| formula | symmetry | system | functional | remark | result |
|---|---|---|---|---|---|
| tetragonal Ca3In2O6 | No. 139 | - | LAK | - | hole conductivity effective mass (directional harmonic mean) 0.931 m_0 |
| trigonal Se8Sn4Te2Ti | No. 156 | - | HSE06 hybrid DFT | - | calculated band-gap energy 0.00 eV |
| cubic AgPdTlZn | No. 216 | - | GGA-PBEsol | - | elastic stiffness coefficient c44 19.59 GPa; isotropic Poisson ratio (VRH) 0.467 |
| trigonal Br2Fr3H | No. 164 | - | r2SCAN meta-GGA | - | elastic stiffness coefficient c33 14.80 GPa; elastic stiffness coefficient c44 8.71 GPa; isotropic Poisson ratio (VRH) 0.289; longitudinal wave speed c_L in a polycrystal 1.814 km/s; transverse elastic wave velocity in the polycrystal 0.988 km/s; Debye temperature derived from elastic moduli 91.41 K |
| cubic Mg6O8Sn | No. 225 | +1.5% biaxial strain in the (001) plane, other dimensions held | GGA-PBEsol | - | E_strained − E_unstrained 3.949 meV/atom; average of the two in-plane principal stresses (tension taken as positive) 4.305 GPa |
| monoclinic Cu6GeSc2 | No. 12 | - | r2SCAN meta-GGA | - | cell volume per atom 14.3 Å³ per atom |
| trigonal Co2HfNiSi5 | No. 156 | - | MACE-MPA-0 (machine-learned potential) | without LO-TO splitting | top zone-centre optical mode 361 cm⁻¹ |
| C10H10At2N2Pd | C2/m | - | revM06 | - | calculated band-gap energy 3.94 eV |